Relaxed structures from a DFT study of Cr on Si's site at the Si core of the 90° Shockley partial in SiC (F-43m)

They can include metastable forms and reference structures, such as a clean host or a free molecule. Learned potentials proposed many of the starting structures, and made any amorphous part.

The defect in the dipole's cell (C288CrSi287, charge -1, net moment 3 μB), relaxed in r2SCAN:
576
Lattice="15.0888 -15.1411 0.0158 16.9147 15.1411 -0.0209 0 0 12.3218" pbc="T T T"
C 12.054 -10.418 0.01
Si 13.836 -9.779 0.009
C 8.448 -7.877 0.017
C 13.826 -7.885 0.007
Si 15.609 -7.254 0.006
C 15.651 -5.364 0.005
C 20.929 -5.381 0.005
Si 22.701 -4.789 0.022
Si 17.436 -4.733 0.003
Si 6.617 -4.646 0.012
C 22.755 -2.902 0.024
C 27.843 -2.92 0.007
C 6.429 -2.77 0.009
C 12.23 -2.832 0.002
C 17.547 -2.844 0.001
Si 2.866 -2.191 0.01
Si 14.046 -2.204 0.003
C 2.599 -0.302 0.03
C 14.3 -0.317 0.003
Si 0.801 0.322 0.003
Si 5.99 0.408 0.008
C 16.279 2.211 -0.002
C 27.265 2.157 0.005
Si 18.079 2.844 -0.006
Si 29.041 2.829 -0.006
Si 12.815 2.884 -0.002
C 18.154 4.735 0.001
C 23.55 4.687 0.029
C 12.863 4.755 0.004
Si 25.353 5.339 0.005
Si 14.626 5.372 0.002
Si 19.951 5.36 0.005
C 9.339 7.237 -0.004
C 14.634 7.251 0.006
C 19.969 7.257 0.003
Si 11.102 7.846 0.019
Si 16.399 7.886 0
Si 21.761 7.902 0.007
C 11.081 9.71 0.047
C 16.361 9.773 -0.004
C 21.736 9.8 -0.003
Si 12.826 10.351 0.006
Si 18.127 10.411 -0.007
C 18.021 12.3 -0.015
Si 14.468 12.906 -0.017
Si 10.898 0.464 0.129
Si 23.544 2.761 0.065
Si 24.524 -2.325 0.17
C 25.056 -0.501 0.606
Si 8.772 0.472 1.144
C 26.589 -0.496 1.316
C 13.047 -12.937 1.547
C 14.736 -10.407 1.549
C 20.022 -10.355 1.534
Si 16.503 -9.77 1.547
C 11.136 -7.894 1.55
C 16.492 -7.884 1.545
C 21.775 -7.883 1.537
Si 12.933 -7.255 1.549
Si 23.546 -7.298 1.549
Si 18.261 -7.249 1.544
C 18.296 -5.367 1.543
C 7.566 -5.282 1.546
Si 20.069 -4.754 1.545
Si 9.406 -4.663 1.515
Si 14.778 -4.73 1.547
C 20.154 -2.869 1.54
C 9.542 -2.799 1.518
C 14.895 -2.838 1.55
Si 11.362 -2.185 1.539
Si 16.704 -2.205 1.54
C 22.173 -0.381 1.489
C 16.941 -0.318 1.526
Si 18.763 0.312 1.498
Si 30.168 0.31 1.512
C 3.245 2.236 1.534
C 13.646 2.214 1.54
C 18.962 2.201 1.528
C 8.443 2.309 1.462
Si 15.422 2.846 1.539
Si 20.795 2.808 1.533
Si 4.966 2.918 1.517
Si 10.192 2.931 1.521
C 15.494 4.734 1.542
C 20.848 4.713 1.543
C 26.244 4.668 1.539
C 10.217 4.785 1.536
Si 6.693 5.4 1.506
Si 11.985 5.372 1.543
Si 17.274 5.368 1.54
C 17.29 7.259 1.541
C 22.671 7.26 1.549
Si 13.746 7.868 1.547
Si 19.072 7.895 1.54
C 13.712 9.746 1.549
C 19.039 9.79 1.536
Si 15.461 10.393 1.537
Si 20.823 10.443 1.534
C 15.365 12.279 1.525
Si 17.104 12.93 1.524
C 16.878 14.821 1.519
Si 14.809 -12.296 1.55
Si 11.133 -9.804 1.553
Si 7.551 -7.213 1.557
C 12.978 -5.357 1.551
C 23.543 -5.449 1.558
Si 25.292 -4.842 1.625
C 3.801 -2.804 1.565
Si 21.927 -2.273 1.553
Si 26.965 -2.332 1.555
Si 5.592 -2.124 1.556
C 11.755 -0.312 1.587
C 5.301 -0.237 1.612
Si 3.463 0.349 1.566
Si 13.495 0.32 1.557
Si 26.268 2.73 1.552
Si 22.656 5.338 1.567
C 11.987 7.237 1.556
C 25.264 -2.998 1.714
C 24.383 2.109 1.657
Si 23.921 0.234 1.869
C 9.088 -0.283 2.887
Si 8.638 -2.122 3.001
C 29.272 -0.338 3.011
Si 21.342 0.27 3.019
Si 27.398 0.264 2.964
Si 7.574 2.94 3.009
C 7.576 4.798 3.039
C 15.707 -12.926 3.09
Si 17.456 -12.284 3.093
C 12.05 -10.426 3.09
C 17.39 -10.4 3.088
Si 13.833 -9.784 3.088
Si 19.145 -9.756 3.082
C 8.445 -7.881 3.096
C 13.827 -7.89 3.087
C 19.13 -7.884 3.083
Si 15.609 -7.256 3.085
Si 20.895 -7.275 3.079
Si 10.245 -7.237 3.091
C 15.653 -5.367 3.085
C 20.906 -5.417 3.084
C 10.275 -5.329 3.086
Si 22.671 -4.848 3.091
Si 12.092 -4.71 3.093
Si 17.436 -4.734 3.083
Si 6.661 -4.624 3.086
C 22.679 -3.021 3.089
C 27.846 -2.906 3.103
C 12.205 -2.812 3.111
C 17.544 -2.847 3.081
C 6.647 -2.661 3.081
Si 2.856 -2.196 3.091
Si 14.04 -2.197 3.097
Si 19.331 -2.223 3.077
C 2.607 -0.304 3.09
C 14.3 -0.311 3.111
C 19.55 -0.334 3.056
Si 0.813 0.323 3.072
Si 10.859 0.337 3.083
Si 16.104 0.322 3.085
C 11.012 2.231 3.058
C 16.285 2.211 3.077
C 21.659 2.159 3.096
C 27.24 2.163 3.065
C 5.814 2.359 3.065
Si 12.785 2.847 3.074
Si 18.086 2.842 3.073
Si 29.03 2.818 3.061
C 12.845 4.73 3.083
C 18.159 4.736 3.078
C 23.546 4.685 3.129
Si 25.353 5.334 3.086
Si 9.34 5.391 3.071
Si 14.616 5.359 3.081
Si 19.957 5.362 3.082
C 9.338 7.247 3.081
C 14.628 7.241 3.085
C 19.978 7.268 3.08
Si 11.106 7.841 3.101
Si 16.395 7.881 3.081
Si 21.775 7.914 3.083
C 11.09 9.695 3.129
C 16.358 9.769 3.077
C 21.765 9.836 3.074
Si 12.826 10.354 3.095
Si 18.123 10.408 3.074
C 18.015 12.296 3.068
Si 14.462 12.914 3.056
Si 6.001 0.505 3.205
Si 23.532 2.762 3.185
Si 24.358 -2.35 3.267
C 23.846 -0.514 3.731
Si 8.1 0.501 4.241
C 22.307 -0.502 4.404
C 26.731 -0.382 4.548
C 8.433 2.315 4.545
C 13.033 -12.941 4.623
Si 14.803 -12.302 4.628
C 14.732 -10.412 4.629
C 20.025 -10.361 4.63
Si 11.151 -9.784 4.632
Si 16.501 -9.774 4.627
C 11.147 -7.883 4.629
C 16.49 -7.887 4.626
C 21.777 -7.882 4.62
Si 12.94 -7.252 4.627
Si 18.259 -7.253 4.623
Si 23.546 -7.289 4.636
Si 7.548 -7.224 4.636
C 12.984 -5.359 4.627
C 18.291 -5.374 4.624
C 23.545 -5.432 4.644
C 7.554 -5.296 4.632
Si 20.064 -4.767 4.622
Si 9.375 -4.666 4.623
Si 14.783 -4.731 4.626
C 20.141 -2.893 4.62
C 3.806 -2.827 4.623
C 14.904 -2.843 4.628
C 9.412 -2.737 4.627
Si 21.91 -2.329 4.611
Si 26.958 -2.275 4.632
Si 16.708 -2.205 4.623
Si 5.582 -2.143 4.621
C 16.943 -0.318 4.621
Si 3.412 0.336 4.644
Si 13.434 0.334 4.645
Si 18.744 0.316 4.603
Si 30.147 0.307 4.571
C 3.248 2.231 4.621
C 13.635 2.218 4.62
C 18.949 2.206 4.617
Si 15.42 2.844 4.617
Si 20.775 2.822 4.621
Si 26.337 2.809 4.638
Si 4.974 2.91 4.618
Si 10.189 2.892 4.595
C 15.492 4.733 4.621
C 20.84 4.723 4.627
C 26.279 4.712 4.622
C 10.213 4.761 4.607
Si 22.648 5.347 4.649
Si 6.696 5.396 4.591
Si 11.981 5.364 4.625
Si 17.274 5.365 4.619
C 11.986 7.231 4.638
C 17.289 7.256 4.62
C 22.666 7.264 4.63
Si 13.746 7.863 4.627
Si 19.071 7.889 4.62
C 13.715 9.738 4.628
C 19.037 9.782 4.614
Si 15.461 10.394 4.616
Si 20.819 10.427 4.612
C 15.364 12.284 4.603
Si 17.104 12.931 4.603
C 16.879 14.823 4.585
Si 25.301 -4.83 4.683
C 25.278 -2.978 4.74
Si 11.308 -2.161 4.65
C 5.157 -0.279 4.678
C 11.575 -0.273 4.691
C 24.555 2.142 4.741
Si 24.987 0.259 4.954
C 7.821 -0.284 5.96
Si 21.515 0.261 6.048
Si 8.328 -2.14 6.095
C 19.638 -0.337 6.102
C 29.354 -0.342 6.126
Si 27.563 0.262 6.082
C 21.69 2.16 6.138
C 5.868 2.258 6.143
Si 7.584 2.928 6.099
C 7.576 4.787 6.126
Si 9.342 5.38 6.147
C 18.027 12.299 6.146
Si 14.466 12.905 6.143
C 15.703 -12.927 6.169
Si 17.453 -12.285 6.171
C 12.055 -10.421 6.172
C 17.391 -10.397 6.167
Si 13.836 -9.781 6.17
Si 19.144 -9.741 6.161
C 8.445 -7.878 6.179
C 13.828 -7.888 6.168
C 19.136 -7.868 6.162
Si 15.61 -7.255 6.166
Si 20.906 -7.256 6.16
Si 10.247 -7.24 6.166
C 15.654 -5.366 6.166
C 20.93 -5.382 6.166
C 10.28 -5.33 6.154
Si 22.702 -4.789 6.183
Si 6.606 -4.689 6.173
Si 12.098 -4.718 6.163
Si 17.438 -4.733 6.164
C 22.755 -2.902 6.184
C 27.842 -2.92 6.168
C 6.526 -2.8 6.167
C 12.207 -2.827 6.162
C 17.551 -2.844 6.161
Si 2.875 -2.194 6.171
Si 14.043 -2.201 6.163
Si 19.344 -2.22 6.153
C 2.606 -0.307 6.19
C 14.296 -0.315 6.163
Si 0.804 0.32 6.163
Si 16.094 0.322 6.151
Si 6.045 0.36 6.174
C 16.278 2.211 6.159
C 27.264 2.157 6.166
C 11.068 2.34 6.152
Si 18.079 2.843 6.155
Si 23.544 2.76 6.226
Si 29.041 2.827 6.155
Si 12.82 2.892 6.16
C 18.154 4.734 6.162
C 23.549 4.686 6.19
C 12.865 4.76 6.166
Si 25.352 5.337 6.166
Si 14.627 5.374 6.163
Si 19.951 5.358 6.166
C 9.339 7.237 6.157
C 14.635 7.253 6.167
C 19.967 7.256 6.163
Si 11.103 7.846 6.18
Si 16.4 7.887 6.161
Si 21.759 7.894 6.168
C 11.081 9.71 6.208
C 16.362 9.774 6.157
C 21.733 9.794 6.158
Si 12.826 10.351 6.167
Si 18.128 10.411 6.154
Si 24.524 -2.326 6.331
Si 10.91 0.492 6.299
C 25.055 -0.501 6.767
Si 8.809 0.497 7.333
C 26.588 -0.496 7.477
C 9.418 -2.73 7.61
C 8.443 2.315 7.625
C 13.048 -12.938 7.707
Si 14.809 -12.296 7.71
C 14.736 -10.408 7.709
C 20.026 -10.363 7.688
Si 11.133 -9.805 7.712
Si 16.504 -9.771 7.707
C 11.136 -7.894 7.706
C 16.493 -7.884 7.705
C 21.775 -7.883 7.697
Si 12.934 -7.257 7.708
Si 23.546 -7.298 7.71
Si 7.549 -7.222 7.723
Si 18.262 -7.249 7.703
C 12.978 -5.358 7.706
C 18.297 -5.368 7.704
C 23.543 -5.449 7.719
C 7.554 -5.291 7.711
Si 20.07 -4.754 7.706
Si 9.377 -4.66 7.675
Si 14.78 -4.731 7.705
C 20.156 -2.869 7.701
C 3.823 -2.809 7.716
C 14.898 -2.839 7.704
Si 21.928 -2.273 7.714
Si 26.964 -2.332 7.716
Si 11.35 -2.157 7.69
Si 16.706 -2.205 7.698
Si 5.616 -2.141 7.735
C 22.174 -0.381 7.65
C 16.942 -0.317 7.686
Si 3.472 0.344 7.721
Si 13.5 0.324 7.72
Si 18.764 0.312 7.659
Si 30.168 0.31 7.671
C 3.253 2.231 7.692
C 13.647 2.217 7.702
C 18.962 2.201 7.689
Si 26.267 2.73 7.713
Si 15.423 2.848 7.701
Si 20.795 2.808 7.695
Si 4.976 2.907 7.674
Si 10.196 2.938 7.686
C 15.495 4.736 7.703
C 20.847 4.713 7.704
C 26.243 4.668 7.701
C 10.217 4.79 7.699
Si 22.655 5.335 7.729
Si 6.694 5.4 7.666
Si 11.986 5.375 7.705
Si 17.275 5.369 7.702
C 11.988 7.239 7.717
C 17.291 7.26 7.702
C 22.669 7.258 7.711
Si 13.746 7.869 7.708
Si 19.073 7.894 7.702
C 13.712 9.746 7.71
C 19.041 9.79 7.697
Si 15.461 10.393 7.698
Si 20.824 10.437 7.699
C 15.365 12.279 7.684
Si 17.104 12.93 7.683
C 16.877 14.82 7.676
Si 25.292 -4.842 7.786
C 5.324 -0.253 7.768
C 11.757 -0.302 7.751
C 24.383 2.109 7.818
C 25.263 -2.998 7.876
Si 23.921 0.234 8.03
C 9.088 -0.274 9.066
Si 27.399 0.264 9.125
C 15.706 -12.926 9.248
Si 17.456 -12.284 9.25
C 12.051 -10.426 9.249
C 17.39 -10.399 9.245
Si 13.834 -9.783 9.248
Si 19.145 -9.756 9.238
C 13.827 -7.89 9.246
C 19.13 -7.884 9.241
Si 15.61 -7.256 9.245
Si 20.895 -7.275 9.24
Si 10.244 -7.233 9.242
C 15.653 -5.367 9.244
C 20.906 -5.417 9.245
C 10.272 -5.321 9.225
Si 12.092 -4.708 9.245
Si 17.436 -4.734 9.243
C 12.206 -2.811 9.244
C 17.544 -2.847 9.24
Si 2.857 -2.195 9.247
Si 14.042 -2.196 9.244
Si 19.331 -2.223 9.238
Si 8.632 -2.111 9.21
C 2.605 -0.303 9.24
C 19.55 -0.334 9.217
C 29.272 -0.338 9.171
Si 0.812 0.323 9.227
Si 16.107 0.322 9.245
Si 21.342 0.27 9.18
C 11.013 2.232 9.221
C 16.287 2.211 9.239
C 27.24 2.163 9.226
C 5.81 2.362 9.227
Si 12.786 2.848 9.238
Si 18.087 2.842 9.234
Si 29.03 2.818 9.221
Si 7.57 2.946 9.172
C 12.845 4.731 9.244
C 18.16 4.736 9.239
C 7.575 4.802 9.2
Si 25.353 5.335 9.249
Si 9.339 5.393 9.234
Si 14.616 5.359 9.243
Si 19.958 5.363 9.244
C 9.337 7.248 9.243
C 14.628 7.242 9.246
C 19.978 7.268 9.242
Si 16.396 7.881 9.242
Si 21.775 7.915 9.248
C 16.358 9.769 9.238
C 21.765 9.836 9.239
Si 18.124 10.408 9.235
C 18.015 12.296 9.222
Si 14.462 12.915 9.216
C 8.445 -7.88 9.259
Si 22.671 -4.848 9.253
Si 6.66 -4.622 9.263
C 22.679 -3.021 9.25
C 27.846 -2.906 9.263
C 6.647 -2.661 9.264
C 14.306 -0.311 9.27
Si 10.863 0.338 9.258
C 21.659 2.159 9.257
Si 23.533 2.762 9.347
C 23.546 4.685 9.29
Si 11.106 7.842 9.263
C 11.09 9.695 9.29
Si 12.826 10.355 9.256
Si 24.359 -2.349 9.428
Si 5.994 0.508 9.369
C 23.846 -0.514 9.892
Si 8.072 0.509 10.414
C 22.307 -0.502 10.565
C 9.522 -2.782 10.727
C 26.732 -0.382 10.709
Si 30.148 0.308 10.731
C 8.428 2.326 10.702
C 16.88 14.824 10.743
C 13.033 -12.94 10.783
Si 14.803 -12.301 10.788
C 14.732 -10.41 10.789
C 20.02 -10.352 10.786
Si 11.151 -9.781 10.79
Si 16.501 -9.773 10.787
C 11.146 -7.88 10.783
C 16.489 -7.887 10.786
C 21.777 -7.881 10.781
Si 18.258 -7.253 10.782
Si 23.546 -7.288 10.798
Si 7.55 -7.214 10.801
Si 12.939 -7.25 10.785
C 12.983 -5.357 10.781
C 18.291 -5.374 10.784
C 23.545 -5.432 10.806
C 7.564 -5.284 10.797
Si 20.063 -4.767 10.783
Si 25.301 -4.83 10.845
Si 9.397 -4.656 10.788
Si 14.782 -4.73 10.784
C 20.14 -2.892 10.782
C 3.786 -2.821 10.775
C 14.902 -2.842 10.783
Si 21.91 -2.329 10.772
Si 26.959 -2.274 10.793
Si 11.328 -2.18 10.803
Si 16.706 -2.205 10.781
Si 5.562 -2.122 10.802
C 5.127 -0.26 10.829
C 11.592 -0.283 10.849
C 16.945 -0.318 10.781
Si 3.395 0.343 10.799
Si 13.438 0.331 10.806
Si 18.744 0.316 10.764
C 3.237 2.237 10.779
C 13.636 2.216 10.781
C 18.95 2.206 10.778
Si 15.42 2.844 10.778
Si 20.776 2.823 10.782
Si 26.337 2.81 10.799
Si 4.961 2.923 10.777
Si 10.185 2.891 10.758
C 15.493 4.733 10.782
C 20.841 4.724 10.788
C 26.279 4.712 10.783
C 10.213 4.761 10.77
Si 22.65 5.35 10.811
Si 6.694 5.398 10.753
Si 11.98 5.363 10.787
Si 17.274 5.365 10.781
C 11.986 7.231 10.799
C 17.289 7.256 10.781
C 22.668 7.267 10.793
Si 13.746 7.863 10.788
Si 19.071 7.891 10.782
C 13.715 9.738 10.789
C 19.036 9.783 10.775
Si 15.461 10.394 10.777
Si 20.818 10.435 10.777
C 15.364 12.284 10.763
Si 17.105 12.931 10.762
C 25.278 -2.977 10.901
C 24.556 2.143 10.903
Si 24.987 0.26 11.115
C 7.703 -0.187 12.114
Si 21.515 0.261 12.21
Si 27.564 0.263 12.243
C 15.699 -12.926 12.331
Si 17.448 -12.282 12.332
C 17.389 -10.394 12.329
Si 19.143 -9.738 12.323
C 19.135 -7.865 12.324
Si 20.906 -7.255 12.322
Si 10.251 -7.241 12.326
C 10.295 -5.345 12.314
Si 12.103 -4.719 12.324
Si 19.341 -2.22 12.314
Cr 8.362 -2.1 12.27
C 19.638 -0.337 12.263
C 29.356 -0.341 12.287
Si 16.094 0.321 12.313
C 21.691 2.16 12.299
C 5.837 2.295 12.305
C 11.062 2.323 12.312
Si 7.574 2.923 12.26
C 7.573 4.786 12.288
Si 9.339 5.379 12.308
